Calculated properties

Q: What does optB88-vdW on rev-vdW-DF2 geometries give for an ordered monolayer of the phosphonic acid C2H7O3P (R-PO(OH)2 → RPO3H* + ½ H2, R = ethyl) on bare (110) surface of NiAl (remark: not checked against measurements; a small difference, which magnifies errors)?
A: The reaction energy per added molecule (on going from 3.46 to 4.33 per nm², negative if favourable) is -2.9 eV.